Calculated properties

Within PBEsol, a sheet of MoW3S4Se4 (remark: doubtful: the cell and its end members may not have kept one structure) is found to have an E_mix (reference: WSSe and MoSSe sheets of the same type) of -1.493 meV atom⁻¹.
Within PBEsol, a two-dimensional crystal of Al₄N₃P is found to have an electron affinity (EA) of 3.32 eV.